Calculated properties

N12 predicts that a substitutional S impurity at the O site (SO) (site 2 of 2) in LiLa₂AuO₂Te₂ (No. 115) (1 out of 8) has an energy of substitution of 3.77 eV.
rMS-RPBEl predicts that Sb substituting for Ni (site 1 of 2) in Ni3V2O8 (Cmce) (1 in 6) (remark: doubtful: it includes the strain energy of another functional's geometry) has an energy of substitution of 2.31 eV.
TM gives Br substituting for Te in Hf3S3Se2Te (P3m1) (1 in 4) (remark: doubtful: it includes the strain energy of another functional's geometry) an energy of substitution of -0.86 eV.
DFT-HSE06 predicts that a substitutional Se impurity at the Te site (SeTe) (next to 2 Pb and 4 Sn) in PbSnSTe (No. 1) (1 out of 8) (remark: doubtful: the cells may differ in a second way, such as a distortion that only some of them made, so their differences needn't come from the stated change) has an energy of substitution of -0.17 eV.
DFT-r2SCAN gives Sn substituting for Al (site 2 of 3) in Y2AgAl8 (Cmmm) (1 in 24) an energy of substitution of 0.37 eV.
DFT-PBEsol predicts that a substitutional I impurity at the Te site (ITe) in tetragonal indium monotelluride (1 out of 16) (remark: doubtful: it includes the strain energy of another functional's geometry) has an energy of substitution of 0.00 eV.
DFT-PBEsol predicts that P substituting for As in BaCu6As2 (P4/mmm) (1 in 8) has an energy of substitution of -0.25 eV.
r2SCAN+SOC predicts that a substitutional Ge impurity at the As site (GeAs) (site 2 of 2) in Cs₂Mo₃As₃ (No. 187) (1 out of 12) (remark: doubtful: it includes the strain energy of another functional's geometry) has an energy of substitution of 1.23 eV.
r2SCAN+D4 predicts that a substitutional Na impurity at the K site (NaK) in KBrF₄ (potassium tetrafluorobromate) (No. 140) (1 out of 4) has an energy of substitution of 0.52 eV.
DFT-r2SCAN predicts that a substitutional Ge impurity at the P site (GeP) (site 4 of 5) in B₆P₅Sb (No. 8) (1 out of 10) has an energy of substitution of 1.89 eV.
PET-OMat-S (machine-learned potential) predicts that a substitutional Ta impurity at the Ca site (TaCa) in Ba₂CaRuO₆ (No. 225) (1 out of 4) (remark: not the ground state) has an energy of substitution of -3.05 eV.
MACE-MPA-0 (machine-learned potential) gives a substitutional Cd impurity at the Pd site (CdPd) in Hf₄PdGa (No. 124) (1 out of 4) an energy of substitution of 1.81 eV.